When KNa2BN2 [I4/mmm] is calculated with PBE, the formation energy is -0.50 eV/atom.